Au6 Hf2 In1 (C2/m); r2SCAN meta-GGA; occupation n_5p per In atom 2.6; centroid of the occupied In 5p PDOS (EF = 0) -4.33 eV
In4 Ir1 Sr1 (Pmma); r2SCAN meta-GGA; ρ × λ (worst axis) 44.4 ×10⁻¹⁶ Ω m²
B1 Ba1 Pd4 (P6/mmm); r2SCAN meta-GGA; density of states at the Fermi level 0.26 per eV per atom
TlMnF4 (C2/c); r2SCAN+U; occupation n_6s per Tl atom 1.8; DOS-weighted average of E − E_VBM over occupied Tl 6s states -2.36 eV; occupation n_6p per Tl atom 0.4; DOS-weighted average of E − E_VBM over occupied Tl 6p states -3.70 eV; occupation n_3d per Mn atom 4.8; DOS-weighted average of E − E_VBM over occupied Mn 3d states -3.60 eV
Rb3UI2Br6 (C2/m); r2SCAN+U shifted to the HSE06 gap; zero-frequency electronic refractive index 1.95; high-frequency dielectric constant 3.82; refractive index at 589 nm 1.21; Δn(λ → ∞) 0.237; Δn at 589 nm 0.958; direct absorption edge (α = 1 μm⁻¹) 1.55 eV
Ca3 N6 Y1 Zr2 (C2/m); r2SCAN meta-GGA; Fermi-level DOS projected onto Ca 3d orbitals (per eV per Ca atom) 0.14; Fermi-level DOS projected onto Y 4d orbitals (per eV per Y atom) 0.095; Fermi-level DOS projected onto Zr 4d orbitals (per eV per Zr atom) 0.061; Fermi-level DOS projected onto N 2p orbitals (per eV per N atom) 0.89
C₂₄H₂₄CoN₆O₄ (P1̄); r2SCAN+rVV10; magnetic transition temperature from mean-field theory (MFT) 19 K; asymptotic Curie temperature 19 K; spin wave (SW) bandwidth WSW 6.6 meV
Li5 N4 Tc1 (Pmmn); r2SCAN shifted to the HSE06 gap; zero-frequency electronic refractive index 2.32; high-frequency dielectric constant 5.38; refractive index at 589 nm 2.46; Δn(λ → ∞) 0.129; Δn at 589 nm 0.152; Abbe number 12
Ga2 Ge1 Ni2 (P3̄m1); r2SCAN meta-GGA; density of states at the Fermi level 0.27 per eV per atom
Au1 Ba2 N1 Rh1 (P4/mmm); r2SCAN+rVV10; main component Vzz of the EFG tensor at Ba -22.6 ×10²¹ V/m²; asymmetry parameter of the electric field gradient at Ba 0.10; size of the Ba NMR quadrupolar coupling CQ 129 MHz; frequency of the uppermost Ba NQR line 64.6 MHz; main component Vzz of the EFG tensor at Rh -19.3 ×10²¹ V/m²; asymmetry parameter of the electric field gradient at Rh 0.00
Mg2 S1 Se1 (P4̄m2); r2SCAN meta-GGA; mean atoms-in-molecules (AIM) basin volume for Mg 6.6 Å^3; mean atoms-in-molecules (AIM) basin volume for Se 44.3 Å^3; mean atoms-in-molecules (AIM) basin volume for S 40.2 Å^3
As3 La2 Sr1 (P3̄m1); r2SCAN+rVV10; colour parameter L* 55; redness (a*) 4; b* -5; chroma C* 7
Au3 Ta1 (P4/mmm); r2SCAN meta-GGA; imaginary part of the interband dielectric function at 0.5 eV 61; imaginary part of the interband dielectric function at 0.75 eV 45; imaginary part of the interband dielectric function at 1 eV 32; imaginary part of the interband dielectric function at 1.25 eV 28; imaginary part of the interband dielectric function at 1.5 eV 20; imaginary part of the interband dielectric function at 2 eV 15
Co1 In4 Mg1 (I4/mcm); r2SCAN meta-GGA; minimum Mg–Co interatomic distance 2.76 Å; minimum Co–In interatomic distance 2.82 Å
O5 P1 V1 Zn1 (C2/c); r2SCAN+U; main component Vzz of the EFG tensor at Zn -12.7 ×10²¹ V/m²; asymmetry parameter of the electric field gradient at Zn 0.24; size of the Zn NMR quadrupolar coupling CQ 37.4 MHz; frequency of the uppermost Zn NQR line 11.1 MHz; main component Vzz of the EFG tensor at V 9.02 ×10²¹ V/m²; asymmetry parameter of the electric field gradient at V 0.41
potassium chlorosulfate (KSO₃Cl) (Pnma); r2SCAN shifted to the HSE06 gap; zero-frequency electronic refractive index 1.61; high-frequency dielectric constant 2.58; refractive index at 589 nm 1.62; Δn(λ → ∞) 0.075; Δn at 589 nm 0.083; Abbe number 54
Ba3 O9 Sc1 Ti2 (P3̄m1); r2SCAN meta-GGA; minimum Ti–O interatomic distance 1.92 Å; minimum Sc–O interatomic distance 2.11 Å; minimum Ba–O interatomic distance 2.85 Å
copper(II) tantalate (CuTa₂O₆) (P1̄); r2SCAN shifted to the HSE06 gap; index of refraction at 589 nm along a principal axis tilted 19° from a 1.92; n(589 nm) at 52° from the b axis 2.04; refractive index n for 589 nm light polarised at 29° to the c axis 2.19
C2 Hf4 Sb1 Sn1 (P6̄m2); r2SCAN meta-GGA; unscreened plasma energy of the conduction electrons 4.87 eV; smallest principal value of unscreened ħω_p 2.81 eV; position of the lowest plasmon resonance 18.87 eV; negative of the ratio of the real to the imaginary part of the permittivity at 633 nm 0.13; solar absorptivity of the opaque material 43 %; light transmittance τv of a 10 nm layer 34 %
NiMn2Te3 (P21/m); r2SCAN+rVV10; occupation n_5p per Te atom 4.5; centroid of the occupied Te 5p PDOS (EF = 0) -3.01 eV
Co1 Cu2 F6 (C2/m); r2SCAN+U; elastic constant C44 27.0 GPa; elastic constant C55 25.5 GPa; elastic constant C66 7.5 GPa; elastic constant C15 2.4 GPa; elastic constant C25 14.0 GPa; elastic constant C35 0.7 GPa
Al1 Cr1 Pd6 (Cmmm); r2SCAN meta-GGA; average net Bader charge per Cr atom 1.03 e; average net Bader charge per Pd atom -0.48 e; average net Bader charge per Al atom 1.86 e
Se2 Sn1 Sr1 (P4/mmm); r2SCAN+rVV10; energy offset between the first and second valence bands 2.16 eV
Mo1 Ta7 (C2/m); r2SCAN meta-GGA; rigidity modulus 70.4 GPa; Young's modulus (Y) 190 GPa; Poisson ratio (ν) 0.35; mass density 16 g/cm^3; hydrostatic bulk modulus 209 GPa; universal anisotropy 0.03